DFT results

We ran HSE06+D3 on TiSe2Br2 [C2/m] (on the lattice of ZrSe2Br2) and found that its lowest optical phonon at the zone centre (negative if imaginary) is 48.93 cm⁻¹. When AuBiS2 [R-3m] (-0.75% biaxial strain in the (0001) plane) is calculated with DFT-r2SCAN, the lowest optical phonon at the zone centre (negative if imaginary) is 40.42 cm⁻¹, the mean electronic relative permittivity is 8.778 and the long-wavelength refractive index (mean over directions) is 2.963. When CdHgZn<sub>2</sub>S<sub>4</sub> [R3m] is calculated with MACE-MPA-0 (machine-learned potential), the lowest optical phonon at the zone centre (negative if imaginary) is 30.77 cm⁻¹. We ran DFT-r2SCAN on Cd<sub>4</sub>Bi<sub>6</sub>O<sub>13</sub> [Amm2] and found that its lowest optical phonon at the zone centre (negative if imaginary) is 38.15 cm⁻¹, its mean electronic relative permittivity is 5.598 and its long-wavelength refractive index (mean over directions) is 2.366. We ran DFT-HSE06 on AuMgBi [P3m1] and found that its lowest optical phonon at the zone centre (negative if imaginary) is 51.89 cm⁻¹. We ran PET-OMAD-S+D3(BJ) (machine-learned potential) on kesterite copper zinc germanium sulfide (ε$_{biax}$ = +1% in the (100) plane) and found that its lowest optical phonon at the zone centre (negative if imaginary) is 72.25 cm⁻¹. We ran DFT-PBEsol on L12 TiIr3 [Pm-3m] (+1% biaxial strain in the (111) plane) and found that its lowest optical phonon at the zone centre (negative if imaginary) is 126.3 cm⁻¹. When Cr<sub>4</sub>Pd [Fmmm] (on the lattice of V4Pd) is calculated with DFT-PBEsol, the lowest optical phonon at the zone centre (negative if imaginary) is -80.32 cm⁻¹. We ran DFT-r2SCAN on MnCo<sub>5</sub>Pt<sub>2</sub> [I4/mmm] and found that its lowest optical phonon at the zone centre (negative if imaginary) is 79.98 cm⁻¹. When GaBr<sub>2</sub>I [P-1] (at 8 GPa) is calculated with PET-MAD-S 1.6+D3(BJ) (machine-learned potential), the lowest optical phonon at the zone centre (negative if imaginary) is 41.92 cm⁻¹. When LiB [P6<sub>3</sub>/mmc] (on the lattice of IrB) is calculated with DFT-HSE06, the lowest optical phonon at the zone centre (negative if imaginary) is -524.6 cm⁻¹. When orthorhombic Zn<sub>2</sub>Cs [Imma] is calculated with DFT-r2SCAN, the lowest optical phonon at the zone centre (negative if imaginary) is -46.95 cm⁻¹.